First-principles data

r²SCAN gives La3Au4Zn2 (space group #12) a mean Bader charge (La) of 1.58 e, a mean Bader charge (Au) of -1.16 e and a mean Bader charge (Zn) of -0.06 e.

r²SCAN predicts that Au5GaSn (space group #123) has a mean Bader charge (Au) of -0.31 e, a mean Bader charge (Ga) of 0.81 e and a mean Bader charge (Sn) of 0.76 e.

r²SCAN predicts that Sr3Ag2Sn4 (space group #12) has a mean Bader charge (Sr) of 1.42 e, a mean Bader charge (Ag) of -0.67 e and a mean Bader charge (Sn) of -0.73 e.

r²SCAN+rVV10 predicts that AgGa4Se7 (space group Pmn21) has a mean Bader charge (Ag) of 0.32 e, a mean Bader charge (Ga) of 1.06 e and a mean Bader charge (Se) of -0.65 e.

r²SCAN predicts that LaFe4Zn8 (space group I4/mmm) has a mean Bader charge (La) of 1.42 e, a mean Bader charge (Fe) of -0.05 e and a mean Bader charge (Zn) of -0.15 e.

r²SCAN gives Ba2CdPoO6 (space group #225) a mean Bader charge (Ba) of 1.62 e, a mean Bader charge (Cd) of 1.40 e, a mean Bader charge (Po) of 2.97 e and a mean Bader charge (O) of -1.27 e.

r²SCAN gives MgPdZn (space group #74) a mean Bader charge (Mg) of 1.56 e, a mean Bader charge (Pd) of -1.40 e and a mean Bader charge (Zn) of -0.16 e.

r²SCAN+rVV10 predicts that C15H26Br2N2Zn (space group #1) has a mean Bader charge (N) of -1.09 e, a mean Bader charge (H) of 0.02 e, a mean Bader charge (Zn) of 1.08 e, a mean Bader charge (C) of 0.13 e and a mean Bader charge (Br) of -0.63 e.

r²SCAN predicts that Y3Rh8Bi (space group R3m) has a mean Bader charge (Y) of 1.69 e, a mean Bader charge (Rh) of -0.67 e and a mean Bader charge (Bi) of 0.30 e.

r²SCAN gives YGeSe (space group P4/nmm) a mean Bader charge (Y) of 1.85 e, a mean Bader charge (Ge) of -0.55 e and a mean Bader charge (Se) of -1.29 e.

r²SCAN predicts that Ca4PtCu3 (space group #25) has a mean Bader charge (Ca) of 1.33 e, a mean Bader charge (Pt) of -1.85 e and a mean Bader charge (Cu) of -1.15 e.

r²SCAN predicts that Sc5MoRu6 (space group #71) has a mean Bader charge (Sc) of 1.50 e, a mean Bader charge (Mo) of 0.61 e and a mean Bader charge (Ru) of -1.35 e.

r²SCAN predicts that BaAcGa3O7 (space group #35) has a mean Bader charge (Ba) of 1.62 e, a mean Bader charge (Ga) of 1.89 e, a mean Bader charge (Ac) of 2.35 e and a mean Bader charge (O) of -1.38 e.

r²SCAN predicts that La4Au5Zn3 (space group #6) has a mean Bader charge (La) of 1.55 e, a mean Bader charge (Au) of -1.18 e and a mean Bader charge (Zn) of -0.09 e.

r²SCAN predicts that Eu2AlH7 (space group #15) has a mean Bader charge (Eu) of 1.47 e, a mean Bader charge (Al) of 2.34 e and a mean Bader charge (H) of -0.75 e.

r²SCAN predicts that FeRh6Ir (space group Fm-3m) has a mean Bader charge (Fe) of 0.84 e, a mean Bader charge (Rh) of -0.11 e and a mean Bader charge (Ir) of -0.21 e.

r²SCAN+rVV10 gives US2Cl2 (space group C2/m) a mean Bader charge (U) of 2.21 e, a mean Bader charge (S) of -0.46 e and a mean Bader charge (Cl) of -0.65 e.

r²SCAN predicts that Sc4NCl5 (space group #12) has a mean Bader charge (Sc) of 1.57 e, a mean Bader charge (N) of -2.22 e and a mean Bader charge (Cl) of -0.81 e.

r²SCAN gives PbSnV2O8 (space group #12) a mean Bader charge (Pb) of 1.56 e, a mean Bader charge (Sn) of 2.66 e, a mean Bader charge (V) of 2.27 e and a mean Bader charge (O) of -1.10 e.

r²SCAN+U gives Sr4CoSbO8 (space group #65) a mean Bader charge (Sr) of 1.60 e, a mean Bader charge (Co) of 1.74 e, a mean Bader charge (Sb) of 3.03 e and a mean Bader charge (O) of -1.40 e.

r²SCAN+U predicts that CuSn(PO4)2 (space group #11) has a mean Bader charge (Cu) of 1.36 e, a mean Bader charge (Sn) of 2.70 e, a mean Bader charge (P) of 3.88 e and a mean Bader charge (O) of -1.48 e.

r²SCAN predicts that Ca2PdIn6 (space group #164) has a mean Bader charge (Ca) of 1.36 e, a mean Bader charge (Pd) of -0.90 e and a mean Bader charge (In) of -0.30 e.

r²SCAN+U predicts that Sr3AlV2O9 (space group #164) has a mean Bader charge (Sr) of 1.62 e, a mean Bader charge (Al) of 2.60 e, a mean Bader charge (V) of 2.29 e and a mean Bader charge (O) of -1.34 e.

r²SCAN gives Ba2Au4In3Bi (space group #115) a mean Bader charge (Ba) of 1.35 e, a mean Bader charge (Au) of -0.97 e, a mean Bader charge (In) of 0.40 e and a mean Bader charge (Bi) of 0.00 e.

r²SCAN gives Ta2MoPd (space group #123) a mean Bader charge (Ta) of 0.87 e, a mean Bader charge (Mo) of -0.54 e and a mean Bader charge (Pd) of -1.20 e.

r²SCAN gives Ca8Pd2Al (space group #12) a mean Bader charge (Ca) of 1.15 e, a mean Bader charge (Pd) of -3.14 e and a mean Bader charge (Al) of -2.94 e.

r²SCAN gives Zr3Pd7 (space group C2/m) a mean Bader charge (Zr) of 1.72 e and a mean Bader charge (Pd) of -0.74 e.

r²SCAN predicts that Ca2Cu3GaGe4 (space group P-4m2) has a mean Bader charge (Ca) of 1.41 e, a mean Bader charge (Cu) of -0.26 e, a mean Bader charge (Ga) of 0.19 e and a mean Bader charge (Ge) of -0.55 e.

r²SCAN+U gives LuCo(CO3)2 (space group #148) a mean Bader charge (Lu) of 2.31 e, a mean Bader charge (Co) of 0.87 e, a mean Bader charge (C) of 2.37 e and a mean Bader charge (O) of -1.32 e.

r²SCAN gives cubic double perovskite Sr2GaSbO6 a mean Bader charge (Sr) of 1.63 e, a mean Bader charge (Ga) of 2.08 e, a mean Bader charge (Sb) of 3.10 e and a mean Bader charge (O) of -1.41 e.

r²SCAN predicts that Ca3AuGa3Sn2 (space group P-62m) has a mean Bader charge (Ca) of 1.36 e, a mean Bader charge (Au) of -1.28 e, a mean Bader charge (Ga) of -0.10 e and a mean Bader charge (Sn) of -1.25 e.

r²SCAN predicts that Y3Sc4Rh4 (space group #71) has a mean Bader charge (Y) of 1.58 e, a mean Bader charge (Sc) of 1.36 e and a mean Bader charge (Rh) of -2.54 e.